Calculated properties

| crystal | space group | system | method | remark | result |
|---|---|---|---|---|---|
| beta-Ga2O3 | C2/m | Sr on Ga's site, charge +1, spin 1, on the Ga site with 6 O at a mean 2.00 Å, about Cs symmetry, nucleus: O with 3 Ga at 1.87 to 2.08 Å, 2.36 Å from the atom with the most spin, mean of 2 alike | r2SCAN on HSE06 geometries | a lower, rearranged state exists; in a test radical the isotropic part was over 25% off the all-electron value | a_iso(¹⁷O) -40.2 MHz; anisotropic part b of the ¹⁷O hyperfine interaction (A∥ = a_iso + 2b) -27.9 MHz |
| HfO2 | Pca21 | Ti on Hf's site next to a vacancy of O, charge -1, spin 1/2, on the O site with 4 Hf at a mean 2.18 Å, about C1 symmetry, nucleus: O with 1 Ti at 2.09 Å and 3 Hf at 2.15 to 2.27 Å, 2.09 Å from the atom with the most spin | DFT-HSE06 | the electron may be partly the host's own | a_iso(¹⁷O) 2.99 MHz; anisotropic part b of the ¹⁷O hyperfine interaction (A∥ = a_iso + 2b) -1.59 MHz; atomic spin population (Voronoi partitioning) 0.011 electrons; p-projected spin magnetization within the atom's PAW sphere -0.003 electrons |
| alpha-alumina | No. 167 | Hf incorporated on the Al sublattice paired with N incorporated on the O sublattice, charge +1, spin 1/2, about C1 symmetry, nucleus: O with 3 Al at 1.85 to 2.02 Å and 1 Hf at 1.97 Å, 4.06 Å from the atom with the most spin | DFT-HSE06 | - | a_iso(¹⁷O) -4.83 MHz; anisotropic part b of the ¹⁷O hyperfine interaction (A∥ = a_iso + 2b) -2.94 MHz; C_Q(¹⁷O) 2.19 MHz; quadrupole asymmetry parameter 0.87; atomic spin population (Voronoi partitioning) 0.015 electrons; s-projected spin magnetization within the atom's PAW sphere 0.001 electrons |
| baddeleyite (zirconia) | - | Au incorporated on the Zr sublattice, charge 0, spin 1/2, about C1 symmetry, nucleus: O with 3 Zr at 2.08 to 2.18 Å, 2.71 Å from the atom with the most spin | DFT-HSE06 | this charge is never the stable one | a_iso(¹⁷O) -3.18 MHz; anisotropic part b of the ¹⁷O hyperfine interaction (A∥ = a_iso + 2b) -3.83 MHz; C_Q(¹⁷O) 1.04 MHz; quadrupole asymmetry parameter 0.62; atomic spin population (Voronoi partitioning) 0.020 electrons; s-projected spin magnetization within the atom's PAW sphere 0.001 electrons |
| ordered Hf0.5Zr0.5O2 | No. 7 | Al incorporated on the Hf sublattice paired with Ti incorporated on the Hf sublattice, polar orthorhombic phase, Hf and Zr in alternate (001) planes, charge 0, spin 1/2, about C1 symmetry, nucleus: O with 1 Al at 2.02 Å, 1 Hf at 2.05 Å, 1 Zr at 2.19 Å and 1 O at 2.26 Å, 2.26 Å from the atom with the most spin | PBEsol on HSE06 geometries | a lower, rearranged state exists | a_iso(¹⁷O) -44.6 MHz; anisotropic part b of the ¹⁷O hyperfine interaction (A∥ = a_iso + 2b) -43.4 MHz; C_Q(¹⁷O) -3.45 MHz; atomic spin population (Voronoi partitioning) 0.277 electrons |
| tetragonal SrTiO3 | I4/mcm | Os on Ti's site, charge -1, spin 1/2, about C4h symmetry, nucleus: O with 2 Ti at 1.92 to 1.99 Å and 2 Sr at 2.66 to 2.71 Å, 4.4 Å from the atom with the most spin, mean of 8 alike | PBEsol on HSE06 geometries | some of the distortion may be the host's own | a_iso(¹⁷O) -0.19 MHz; anisotropic part b of the ¹⁷O hyperfine interaction (A∥ = a_iso + 2b) -0.16 MHz; C_Q(¹⁷O) -0.54 MHz; atomic spin population (Voronoi partitioning) 0.000 electrons |
| bixbyite yttrium oxide | - | oxygen–yttrium divacancy, charge 0, spin 1/2, on the Y site with 6 O at a mean 2.28 Å, about C1 symmetry, nucleus: O with 3 Y at 2.28 to 2.39 Å, with the most spin | r2SCAN on HSE06 geometries | this charge is never the stable one; in a test radical the isotropic part was over 25% off the all-electron value | a_iso(¹⁷O) -87.7 MHz; anisotropic part b of the ¹⁷O hyperfine interaction (A∥ = a_iso + 2b) -116 MHz |